Within GGA-PBEsol, IrPt2NiSi4 (Pm) (-4.5% biaxial strain in the (001) plane, other dimensions held) is found to have a density of states within about 0.2 eV of the Fermi level of 0.226 states/eV per atom, an energy relative to the unstrained cell of 95.63 meV/atom and a mean in-plane stress, positive in tension of -27.22 GPa.
Within revPBE, the calcium magnesium lead germanide Ca₂MgPbGe₂ (P4̄m2) (+2.4% biaxial strain parallel to (110)) (remark: doubtful) is found to have a density of states within about 0.2 eV of the Fermi level of 0.176 states/eV per atom.
Within r2SCAN meta-GGA, the molybdenum manganese germanide MoMn₃Ge₄ (R3) is found to have a density of states within about 0.2 eV of the Fermi level of 0.519 states/eV per atom, a spin polarisation near the Fermi level of 4.43 % and a largest spin moment on one atom of 2.898 μB.
Pt₂Si₃C₃Sn₂ (P3m1) (-2.4% biaxial strain parallel to (112̄0)) was studied in rVV10, where its density of states within about 0.2 eV of the Fermi level equals 0.233 states/eV per atom, its energy relative to the unstrained cell equals 15.48 meV/atom and its mean in-plane stress, positive in tension equals -6.815 GPa.
IrNi₂PtGe₂Si₂ (Pm) was studied in GGA-PBEsol, where its density of states within about 0.2 eV of the Fermi level equals 0.261 states/eV per atom.
the lead niobium tin oxide Pb₂NbSnO₆ (P4/mmm) was studied in TPSS, where its density of states within about 0.2 eV of the Fermi level equals 0.326 states/eV per atom.
TiTaNb₂Co₄ intermetallic (Amm2) (under uniaxial strain of -1.6% in the [001] direction) was studied in GGA-PBE, where its density of states within about 0.2 eV of the Fermi level equals 0.891 states/eV per atom.
K2CuMnF6 (Fm-3m) was studied in PW91, where its density of states within about 0.2 eV of the Fermi level equals 0.174 states/eV per atom, its spin polarisation near the Fermi level equals 100 % and its largest spin moment on one atom equals 4.062 μB.
ordered Ta₀.₅Nb₀.₅Co₂ (F4̄3m) was studied in DFT-LDA, where its density of states within about 0.2 eV of the Fermi level equals 1.538 states/eV per atom and its largest spin moment on one atom equals 0.000 μB.
NbWS3Se (P3m1) was studied in GFN1-xTB (tight binding) (remark: doubtful: the average over energy may be far from the value at the Fermi level itself, and can even change the other way), where its density of states within about 0.2 eV of the Fermi level equals 0.772 states/eV per atom.
Within WC, CsCl-type AlRh is found to have a density of states within about 0.2 eV of the Fermi level of 0.289 states/eV per atom and a mean Fermi velocity of 5.459 10⁵ m/s.
Zr₅CN₄ (I4/m) was studied in SCAN, where its density of states within about 0.2 eV of the Fermi level equals 0.288 states/eV per atom.
Within BLYP, the iron cobalt magnesium carbide Fe₃Co₃Mg₂C₂ (P4mm) (under uniaxial strain of +1% in the [110] direction) is found to have a density of states within about 0.2 eV of the Fermi level of 0.684 states/eV per atom, a spin polarisation near the Fermi level of -70.37 % and a largest spin moment on one atom of 1.371 μB.
Within RPBE, the strontium ruthenium niobium oxide Sr₂RuNbO₆ (C2/m) (+1.6% biaxial strain parallel to (001)) is found to have a density of states within about 0.2 eV of the Fermi level of 0.328 states/eV per atom, a spin polarisation near the Fermi level of -82.08 % and a largest spin moment on one atom of 0.722 μB.
Within r2SCAN meta-GGA, monoclinic CoGe is found to have a density of states within about 0.2 eV of the Fermi level of 0.488 states/eV per atom.
MnFePt₂ intermetallic (I4̄m2) (uniaxially strained by -1.5% along [001], zero transverse strain) was studied in GGA-PBE, where its density of states within about 0.2 eV of the Fermi level equals 0.714 states/eV per atom, its mean Fermi velocity equals 3.148 10⁵ m/s, its spin polarisation near the Fermi level equals 54.94 %, its largest spin moment on one atom equals 3.474 μB, its energy relative to the unstrained cell equals 2.712 meV/atom and its uniaxial stress, positive in tension equals -3.856 GPa.
Pt3PdSi4 (Pm) (+3.6% biaxial strain in the (100) plane) was studied in r2SCAN meta-GGA, where its density of states within about 0.2 eV of the Fermi level equals 0.267 states/eV per atom.
CdAgCu2 (P4/mmm) was studied in revPBE, where its density of states within about 0.2 eV of the Fermi level equals 0.288 states/eV per atom.
Ca₃SiGe₅ (R3) was studied in r2SCAN meta-GGA, where its density of states within about 0.2 eV of the Fermi level equals 0.091 states/eV per atom.
Within GGA-PBEsol, Ti₂PtAu intermetallic (P4/mmm) is found to have a density of states within about 0.2 eV of the Fermi level of 1.233 states/eV per atom.
the titanium niobium oxide TiNbO₄ (Cmmm) was studied in GGA-PBEsol, where its density of states within about 0.2 eV of the Fermi level equals 0.566 states/eV per atom.
Within DFT-LDA, a free-standing 2D crystal of WNb₃S₄Se₄ (uniaxial ΔL/L0 = +2% along the in-plane direction orthogonal to a shortest lattice vector) is found to have a density of states within about 0.2 eV of the Fermi level of 0.625 states/eV per atom, an energy relative to the unstrained cell of 3.602 meV/atom and a uniaxial stress, positive in tension of 2.010 N/m.
Within GGA-PBE, ε-TaN (P6̄2m) (under uniaxial strain of -0.8% in the [0001] direction) is found to have a density of states within about 0.2 eV of the Fermi level of 0.093 states/eV per atom.
Within GGA-PBE, In (R3̄m) (remark: doubtful: the k-mesh, or the interpolation on it, may be too coarse) is found to have a density of states within about 0.2 eV of the Fermi level of 0.494 states/eV per atom and a mean Fermi velocity of 11.52 10⁵ m/s.
Within GGA-PBEsol, HfTiGe2Si2 (F222) (-3% uniaxial strain along [100], other dimensions held) is found to have a density of states within about 0.2 eV of the Fermi level of 0.346 states/eV per atom and a uniaxial stress, positive in tension of -9.286 GPa.
FeMn₂Sn intermetallic (Fm3̄m) was studied in revPBE, where its density of states within about 0.2 eV of the Fermi level equals 0.521 states/eV per atom, its mean Fermi velocity equals 4.034 10⁵ m/s, its spin polarisation near the Fermi level equals 19.70 % and its largest spin moment on one atom equals 2.948 μB.
the tantalum molybdenum nitride TaMoN₂ (P3̄m1) was studied in r2SCAN meta-GGA, where its density of states within about 0.2 eV of the Fermi level equals 0.381 states/eV per atom.
Within vdW-DF, LiAs (P4/mmm) is found to have a density of states within about 0.2 eV of the Fermi level of 0.303 states/eV per atom and a mean Fermi velocity of 11.87 10⁵ m/s.
B1 LaS was studied in GGA-PBEsol, where its density of states within about 0.2 eV of the Fermi level equals 0.468 states/eV per atom, its mean Fermi velocity equals 8.625 10⁵ m/s, its shear modulus (Hill average) equals 39.92 GPa, its Young's modulus (Hill average) equals 104.5 GPa, its elastic constant C11 equals 221.5 GPa and its elastic constant C12 equals 26.00 GPa.
the lanthanum iron silicide LaFeSi (P4/nmm) was studied in r2SCAN meta-GGA, where its density of states within about 0.2 eV of the Fermi level equals 0.905 states/eV per atom.
ordered W₀.₅Mo₀.₅N (Pmm2) (under uniaxial strain of -0.75% in the [010] direction) was studied in r2SCAN meta-GGA, where its density of states within about 0.2 eV of the Fermi level equals 0.513 states/eV per atom, its mean Fermi velocity equals 5.426 10⁵ m/s, its energy relative to the unstrained cell equals 1.095 meV/atom and its uniaxial stress, positive in tension equals -4.530 GPa.
Within r2SCAN meta-GGA, the vanadium iron germanide VFeGe (P6̄2m) is found to have a density of states within about 0.2 eV of the Fermi level of 0.565 states/eV per atom, a spin polarisation near the Fermi level of 26.35 % and a largest spin moment on one atom of 1.873 μB.